Calculated properties

compound	space group	case	functional	remark	CBM effective mass [m0]
anti-K2NiF4-type Sr4Sb2O	-	-	PBEsol+SOC	-	0.19
K2NiF4-type Ca2GeO4	-	-	DFT-LDA	-	0.43
tetragonal CdPb4Se5	I4/mmm	-	AM05	doubtful: the gap is so narrow that the bands may be inverted	0.20
cubic CoRb3H6	Fm-3m	-	TASK	-	0.84
trigonal NiPdCs2H6	P-3m1	-	r2SCAN meta-GGA	-	0.32
monoclinic H2TeNF5	P21	under an applied pressure of 1.5 GPa	PBEsol+D3	-	0.90
Ga2Si2O7	C2/m	-3.6% uniaxial strain along [001], other dimensions held	r2SCAN meta-GGA	-	0.41
Na3ScCl6	R3	-	DFT (PBEsol)	doubtful	5.68
cubic CH4	I-43m	under an applied pressure of 0.5 GPa	r2SCAN meta-GGA	-	0.63
trigonal TeAsBr	P3m1	-	TASK	-	0.31
BaSnF6	Fm-3m	+1.6% biaxial strain in the (111) plane, other dimensions held	r2SCAN meta-GGA	-	0.75
cubic ThCs2I6	Fm-3m	-	LDA+U	-	0.93
monoclinic Ta2BaO6	C2/m	-	HSE06 hybrid DFT	-	1.05
monoclinic C8H8N2O2	C2/c	under an applied pressure of 4.5 GPa	BLYP+D3(BJ)	-	1.51
cubic TiMg6O8	Fm-3m	under uniaxial strain of -1% in the [001] direction	LAK	doubtful	3.18
monoclinic K2TeBr4I2	C2/m	(010) biaxial strain, ε = -1%	DFT (PBEsol)	doubtful	0.49